Computed values

Within ωB97X-D3(BJ), the transition state of the gas-phase ligand exchange Zn(CH3)2 + Zn(C2H5)2 → Zn(C2H5)(CH3) + Zn(C2H5)(CH3) (singlet path) is found to have a Zn-C distance (shorter breaking bond) of 2.15 Å, a Zn-C Mayer bond order (shorter breaking bond) of 0.58, a Zn-C distance (longer breaking bond) of 2.16 Å, a Zn-C Mayer bond order (longer breaking bond) of 0.56, a Zn-C distance (shorter forming bond) of 2.22 Å and a Zn-C Mayer bond order (shorter forming bond) of 0.48.